{"compound": "substrate-free ZrO₂ film with a thickness of 6 cation layers, cut parallel to the (100) plane of the polar Pca21 crystal", "system": "polar axis along c, 1×2 supercell, clean surfaces, 2 Sc substituting for Zr in the outermost cation layer, 1 O vacancy, both per 51 Å² supercell", "method": "r2SCAN+rVV10", "remark": "this method missed its lab check; the doped film is only metastable; includes a rearrangement of a face with the dopants in the middle", "segregation energy from the film's middle (negative if favorable) [eV per Sc]": -0.548}
{"compound": "free-standing (001) slab of monoclinic (P21/c) HfO₂ with 6 cation layers", "system": "2×1 cell, bare faces, 2 scandium in place of hafnium and 1 oxygen vacancy per 53 Å² cell, dopants in the first cation layer from the surface", "method": "r2SCAN on r2SCAN+rVV10 geometries", "remark": "the same calculation in r2SCAN+rVV10 missed its lab check", "segregation energy from the film's middle (negative if favorable) [eV per Sc]": -0.900}
{"compound": "substrate-free Hf₀.₅Zr₀.₅O₂ film with a thickness of 6 cation layers, cut parallel to the (100) plane of the polar Pca21 crystal", "system": "c-axis polar, Hf and Zr planes alternating, (1×2) cell, no adsorbates, 2 Sc substituted for Hf and 1 O vacancy in each 51 Å² cell, dopants in the first cation layer at the face of lower vacuum level before doping", "method": "PBEsol on r2SCAN+rVV10 geometries", "remark": "the same calculation in r2SCAN+rVV10 missed its lab check; the doped film is only metastable with the dopants in the middle; includes a rearrangement of a face with the dopants in the middle", "segregation energy from the film's middle (negative if favorable) [eV per Sc]": -0.623}
{"compound": "freestanding anatase (I41/amd) TiO₂ (101) slab with 6 cation layers", "system": "2×1 cell, bare faces, 2 scandium in place of titanium and 1 oxygen vacancy per 39 Å² cell, dopants in the first cation layer from the surface", "method": "LDA on r2SCAN+rVV10 geometries", "remark": "the same calculation in r2SCAN+rVV10 missed its lab check", "segregation energy from the film's middle (negative if favorable) [eV per Sc]": -0.200}